Simulation summary

[r2SCAN+rVV10] Be,O-codoped wurtzite GaN with 4.17% of the cation sites occupied by Be and 4.17% of the anion sites by O, no applied stress, one quasirandom Ga46Be2N46O2 supercell, single-domain homogeneous reversal by way of the h-BN-type structure: average anion displacement during polarization switching, measured against the cations = 1.274 Å, average dynamical charge per anion along the switching path = -2.92 e
[r2SCAN+rVV10] orthorhombic Pca2_1 ZrO2 with Y and Sc on 3.12% and 3.12% of the cation sites and compensating V_O on 1.56% of the O sites, stress-free, single Zr30YScO63 special quasirandom structure, collective polarization reversal through the nonpolar tetragonal intermediate: average anion displacement during polarization switching, measured against the cations = 0.540 Å, average dynamical charge per anion along the switching path = -1.97 e
[r2SCAN+rVV10] polar orthorhombic (Pca21) HfO2 with Cd on 6.25% of the cation sites and compensating vacancies on 3.12% of the O sites, stress-free, one quasi-random Hf30Cd2O62 cell, uniform polarization reversal through the tetragonal structure (remark: the tetragonal structure is distorted): average anion displacement during polarization switching, measured against the cations = 0.509 Å, average dynamical charge per anion along the switching path = -1.94 e
[r2SCAN+rVV10] wurtzite GaN co-doped with Mg (8.33% of cation sites) and Nb (4.17% of cation sites), no applied stress, one quasirandom Ga42Mg4Nb2N48 supercell, single-domain homogeneous reversal by way of the h-BN-type structure: average anion displacement during polarization switching, measured against the cations = 1.267 Å, average dynamical charge per anion along the switching path = -2.97 e
[r2SCAN+rVV10] polar orthorhombic (Pca21) ZrO2 with La on 6.25% of the cation sites, Al on 6.25% of the cation sites and compensating vacancies on 3.12% of the O sites, stress-free, one quasi-random Zr28La2Al2O62 cell, uniform polarization reversal with the polar and spacer layers swapping roles (remark: the polar phase is strongly distorted; includes an atom's hop to another site): average anion displacement during polarization switching, measured against the cations = 0.474 Å, average dynamical charge per anion along the switching path = -1.96 e
[r2SCAN+rVV10] orthorhombic Pca2_1 Hf0.5Zr0.5O2 with Gd and Sc on 6.25% and 6.25% of the cation sites and compensating V_O on 3.12% of the O sites, fully relaxed at zero stress, one Hf14Zr14Gd2Sc2O62 special quasirandom structure, uniform switching path that exchanges the polar and spacer layers (remark: the polar phase is strongly distorted): average anion displacement during polarization switching, measured against the cations = 0.368 Å, average dynamical charge per anion along the switching path = -2.00 e
[r2SCAN+rVV10] Hf0.5Zr0.5O2:Si (Pca2₁, Si on 3.12% of cation sites), σ = 0, Zr16Hf15SiO64 SQS (one configuration), homogeneous P reversal through Pbcm, O anions traversing the metal planes: average anion displacement during polarization switching, measured against the cations = 0.731 Å, average dynamical charge per anion along the switching path = -2.04 e
[r2SCAN+rVV10] HfO2:Ce (Pca2₁, Ce on 6.25% of cation sites), biaxially strained (-3%) (001) film, single Hf30Ce2O64 SQS, coherent polarization reversal, O-crossing path through Pbcm (cation planes traversed): average anion displacement during polarization switching, measured against the cations = 0.701 Å, average dynamical charge per anion along the switching path = -1.96 e
[r2SCAN+rVV10] polar orthorhombic (Pca21) Hf0.5Zr0.5O2 with Y on 6.25% of the cation sites, compensating vacancies on 1.56% of the O sites and uncompensated vacancies on 1.56% of the O sites, stress-free, one quasi-random Hf15Zr15Y2O62 cell, uniform polarization reversal with the polar and spacer layers swapping roles (remark: an electronic state is unsure): average anion displacement during polarization switching, measured against the cations = 0.539 Å, average dynamical charge per anion along the switching path = -1.83 e
[r2SCAN+rVV10] orthorhombic Pca2_1 ZrO2 with Ga and Sc on 3.12% and 3.12% of the cation sites and compensating V_O on 1.56% of the O sites, σ = 0, Zr30GaScO63 SQS (one configuration), homogeneous P reversal through Pbcm, O anions traversing the metal planes: average anion displacement during polarization switching, measured against the cations = 0.725 Å, average dynamical charge per anion along the switching path = -2.01 e
[r2SCAN+rVV10] HfO2:Si (Pca2₁, Si on 6.25% of cation sites), biaxially strained (0%) (001) film, single Hf30Si2O64 SQS, coherent polarization reversal, O-crossing path through Pbcm (cation planes traversed): average anion displacement during polarization switching, measured against the cations = 0.815 Å, average dynamical charge per anion along the switching path = -2.05 e
[r2SCAN+rVV10] polar orthorhombic (Pca21) ZrO2 with Ce on 6.25% of the cation sites, with the dopants filling adjacent cation planes in turn, normal to the polar phase's c axis, stress-free, Zr30Ce2O64 cell, uniform polarization reversal with oxygen crossing the cation planes, through Pbcm: average anion displacement during polarization switching, measured against the cations = 0.721 Å, average dynamical charge per anion along the switching path = -2.03 e
[r2SCAN+rVV10] Pca2₁ ZrO2 with 6.25% Sc on cation sites and 3.12% F on anion sites, stress-free, single Zr30Sc2O62F2 special quasirandom structure, collective polarization reversal through the nonpolar tetragonal intermediate: average anion displacement during polarization switching, measured against the cations = 0.567 Å, average dynamical charge per anion along the switching path = -1.90 e
[r2SCAN+rVV10] wurtzite Ga0.75Sc0.25N doped with 16.7% Lu on the cation sites, no applied stress, one quasirandom Ga28Sc12Lu8N48 supercell, single-domain homogeneous reversal by way of the h-BN-type structure: average anion displacement during polarization switching, measured against the cations = 1.110 Å, average dynamical charge per anion along the switching path = -3.05 e
[r2SCAN+rVV10] wurtzite AlN with Mg on 12.5% of the cation sites and Mo on 4.17% of the cation sites, stress-free, one quasi-random Al40Mg6Mo2N48 cell, uniform polarization reversal through the layered hexagonal structure: average anion displacement during polarization switching, measured against the cations = 1.130 Å, average dynamical charge per anion along the switching path = -3.00 e
[r2SCAN+rVV10] polar orthorhombic HfO2 (space group Pca2_1) with 6.25% of the cations replaced by In and 6.25% by Ta, fully relaxed at zero stress, one Hf28In2Ta2O64 special quasirandom structure, uniform switching path that exchanges the polar and spacer layers: average anion displacement during polarization switching, measured against the cations = 0.570 Å, average dynamical charge per anion along the switching path = -1.95 e
[r2SCAN+rVV10] polar orthorhombic ZrO2 (space group Pca2_1) with compensating V_O on 1.56% of O sites and Y on 6.25% of cation sites, the dopants filling adjacent cation planes normal to the b axis in turn, Pbcm-mediated uniform switching, O displaced through the metal planes, Zr30Y2O63 supercell, no external stress: average anion displacement during polarization switching, measured against the cations = 0.716 Å, average dynamical charge per anion along the switching path = -2.02 e
[r2SCAN+rVV10] Hf0.5Zr0.5O2:Si (Pca2₁, Si on 6.25% of cation sites), biaxially strained (-1%) (111) film, single Hf15Zr15Si2O64 SQS, coherent polarization reversal, O-crossing path through Pbcm (cation planes traversed): average anion displacement during polarization switching, measured against the cations = 0.808 Å, average dynamical charge per anion along the switching path = -2.04 e
[r2SCAN+rVV10] calcium-doped ZrO2 in the polar Pca2_1 phase, Ca on 3.12% of cation sites with compensating V_O on 1.56% of O sites, biaxially strained (+1%) (001) film, single Zr31CaO63 SQS, coherent polarization reversal, O-crossing path through Pbcm (cation planes traversed): average anion displacement during polarization switching, measured against the cations = 0.716 Å, average dynamical charge per anion along the switching path = -2.03 e
[r2SCAN+rVV10] wurtzite ZnO doped with 16.7% Cd on the cation sites, no applied stress, one quasirandom Zn40Cd8O48 supercell, single-domain homogeneous reversal by way of the h-BN-type structure: average anion displacement during polarization switching, measured against the cations = 1.251 Å, average dynamical charge per anion along the switching path = -2.00 e
[r2SCAN+rVV10] wurtzite AlN doped with 41.7% In on the cation sites, no applied stress, one quasirandom Al28In20N48 supercell, single-domain homogeneous reversal by way of the h-BN-type structure: average anion displacement during polarization switching, measured against the cations = 1.276 Å, average dynamical charge per anion along the switching path = -2.97 e
[r2SCAN+rVV10] polar o-phase of Hf0.5Zr0.5O2 (Pca2_1) with Si substituting 6.25% of the cations and 3.12% of the O sites left vacant without charge compensation, stress-free, single Hf15Zr15Si2O62 special quasirandom structure, collective polarization reversal through the nonpolar tetragonal intermediate (remark: the polar phase is strongly distorted): average anion displacement during polarization switching, measured against the cations = 0.436 Å, average dynamical charge per anion along the switching path = -1.95 e
[r2SCAN+rVV10] lanthanum-doped Hf0.5Zr0.5O2 in the polar Pca2_1 phase, La on 6.25% of cation sites with compensating V_O on 1.56% of O sites, film orientation (111), biaxial strain 0%, one Hf15Zr15La2O63 SQS, switching path: uniform, via tetragonal (remark: the tetragonal structure is distorted): average anion displacement during polarization switching, measured against the cations = 0.525 Å, average dynamical charge per anion along the switching path = -1.96 e
[r2SCAN+rVV10] wurtzite GaN co-doped with Ca (16.7% of cation sites) and Ta (8.33% of cation sites), no applied stress, one quasirandom Ga36Ca8Ta4N48 supercell, single-domain homogeneous reversal by way of the h-BN-type structure: average anion displacement during polarization switching, measured against the cations = 1.258 Å, average dynamical charge per anion along the switching path = -3.04 e